Simulation summary

## F on O's site in amorphous InGaZnO4, at an O site originally bonded to In at 2.06 Å, Zn at 2.16 Å, In at 2.21 Å, In at 2.24 Å, Fermi level at the conduction band minimum, against ½F2 and ½O2
DFT-r2SCAN results
remark: a learned potential made the glass; not checked against measurements; one site in one model
formation energy (charge +1): -1.15 eV

## atomic O adsorbed on Ru(0001) precovered with 2.9 tmm per nm², 1.02 nm² cell, tmm: trimethylenemethane
RPBE//rev-vdW-DF2 results
remark: the same calculation in rev-vdW-DF2 missed its lab check on clean surfaces
formation energy (against H2O(g) and H2(g)): 0.15 eV
change in adsorption energy from the clean surface (positive if weaker): 0.33 eV

## HCOO(ads) on Cl-precovered Mo(110) with an Cl areal density of 8.9 × 10^14 cm⁻², 1.12 nm² cell
RPBE//rev-vdW-DF2 results
remark: the same calculation in rev-vdW-DF2 missed its lab check on clean surfaces; the layer rearranges into a higher form than its reference, and a lower one may exist
formation energy (against H2O(g), CH4(g) and H2(g)): 3.02 eV
change in adsorption energy from the clean surface (positive if weaker): 2.04 eV

## tailed-C7 adsorbed on Rh(211), tailed-C7: a ring of six bare carbon atoms with a seventh on it
rev-vdW-DF2 results
remark: this method missed its lab check
formation energy (against CH4(g) and H2(g)): 11.41 eV

## Co(CH3N(CH3)CH2CHN(CH3)CH3) adsorbed on Si-terminated CoSi2(111)
RPBE//rev-vdW-DF2 results
remark: the same calculation in rev-vdW-DF2 missed its lab check
formation energy (against Co(s), CH4(g), NH3(g) and H2(g)): 6.83 eV